## monoclinic HfO₂, Sn replacing Hf next to Y replacing Hf (Sn_Hf–Y_Hf), charge +1, spin 1, about C1 symmetry
PBEsol on HSE06 geometries results
integrated spin density summed over all Hf sites: -0.06 electrons
integrated spin density summed over all O sites: 2.06 electrons
integrated spin density summed over all Sn sites: 0.00 electrons
integrated spin density summed over all Y sites: 0.01 electrons